According to CCSD(T)//PBE0-D3(BJ), the gas-phase reaction Zn(nPr)2 → Zn(nPr) + nPr (remark: the same calculation in ωB97M-V missed its lab check) has an enthalpy of bond dissociation at 298 K of 297.9 kJ mol⁻¹. According to ωB97M(2)//PBE0-D3(BJ), the gas-phase reaction GeCl3(NEtMe) → GeHCl3 + MeN=CHMe (remark: not checked against measurements) has a ΔH‡_298K for a single step of 280.1 kJ mol⁻¹. According to PW6B95-D3(BJ)//ωB97X-D3(BJ), an intermediate in the gas-phase ligand-exchange reaction AlF$_{3}$ + AlH$_{3}$ → AlHF$_{2}$ + AlH$_{2}$F (spin singlet, original and newly formed bonds coexisting) (remark: not checked against measurements) has an enthalpy minus the summed enthalpies of the isolated reactants, all at 298 K of -166.5 kJ mol⁻¹. At the LAK on r²SCAN geometries level, an In atom (neighbours O at 2.13, 2.22, 2.24, 2.42 and 2.43 Å; H at 1.88 Å; nearest metal Zn at 3.10 Å; 1.88 Å from the defect) at an O vacancy holding one H (charge 0; as H on metal; the missing O was bonded to 2 In and 2 Zn; nearest metals In at 1.9 Å, Zn at 2.0 Å, Zn at 2.2 Å, In at 2.7 Å and Zn at 3.5 Å) in amorphous In-Ga-Zn oxide (In:Ga:Zn = 1:1:2) (remark: a learned potential made the glass; this form is never the stable one in HSE06) shows a local s spin magnetization inside the PAW sphere of 0.008 electrons, an α minus β p-electron population in the atom's PAW sphere of 0.007 electrons and a local d spin magnetization in the PAW sphere of 0.002 electrons. According to r²SCAN+rVV10 with HSE06 band edges, $\mathrm{Ni_{W}}$ in 2H-tungsten diselenide (remark: a further charge may be stable; this method missed its lab check) has a most positive stable charge state of 1 e. According to optB88-vdW on rev-vdW-DF2 geometries, an ordered monolayer of the alcohol C4H10O (R-OH → RO* + ½ H2, R = butyl) on clean cobalt (0001) surface (molecules packed at 3.81 per nm², 1 to a cell) (remark: not checked against measurements; noisy by about 0.05 eV) has a work function Φ of the uncoated substrate of 5.23 eV. At the scalar-relativistic MP2 level, the neon–bismuth neutral-atom pair in isolation (lowest-lying state found, measured from the free-atom dissociation limit) (remark: not checked against measurements; lacks spin-orbit coupling, which matters here) shows an interaction energy at a separation of 2.6 Å of 0.471 eV, an interaction energy at a separation of 2.8 Å of 0.253 eV, an interaction energy at a separation of 3 Å of 0.132 eV, an interaction energy at a separation of 3.25 Å of 0.055 eV and an interaction energy at a separation of 3.5 Å of 0.020 eV. According to r²SCAN+rVV10, the etch step (*Si)3Si• + CH3F(g) → (*Si)3SiF + CH3(g) (the dangling bond taking F from CH3F) on Si(111), with one F on each top Si atom (1.15 nm² cell) (remark: its electronic state is in doubt) has a zero-point vibrational energy correction to the barrier from the adsorbed state of -0.06 eV and a ΔZPE of the transition state relative to the separated reactants of -0.03 eV.